DFT results

CoNi3Cu4 (P4mm), Cd substituting for Cu (site 2 of 3), 1 in 16 by PBEsol → substitution energy E_sub 0.46 eV